When Cu2GeSeTe2 (Cm) is calculated with GGA-PBEsol, the calculated gap between filled and empty levels is 0.000 eV.
When In substituting for Se in Gd5Se2O10Br3 (C2/m) (1 in 4) is calculated with HISS, the calculated gap between filled and empty levels is 2.882 eV, the net spin moment of the cell is 69 μB and the largest spin moment on one atom is 6.929 μB.
We ran HSE on a Si dopant on a Sn site in antiperovskite Ba3SnO (Pm-3m) (on 1 of 7 sublattice sites) and found that its calculated gap between filled and empty levels is 0.000 eV.
We ran HSE06+D3(BJ) on a Sc dopant on a Hf site (4-fold site) in HfZrS3Te (P2/m) (on 1 of 4 sublattice sites) and found that its calculated gap between filled and empty levels is 0.000 eV.
We ran r²SCAN on a Mg dopant on a Ge site in chalcopyrite cadmium germanium diarsenide (doped with 10% magnesium) (remark: doubtful: the moment doesn't fit the electron count, so bands are partly filled on this k-mesh) and found that its calculated gap between filled and empty levels is 0.000 eV.
When InGa4As2Sb3 (I-4m2) is calculated with r²SCAN, the calculated gap between filled and empty levels is 0.103 eV.
We ran DD-RSH-CAM on a neutral vacancy on the Ba sublattice in Ba2LaFeO6 (Fm-3m) (supercell size: 30 atoms) (remark: not the ground state) and found that its calculated gap between filled and empty levels is 1.021 eV, its net spin moment of the cell is 11 μB and its largest spin moment on one atom is 3.587 μB.
We ran AM05 on neutral H at an interstitial site in KTlCl2 (R-3m) (supercell size: 28 atoms) and found that its calculated gap between filled and empty levels is 1.589 eV.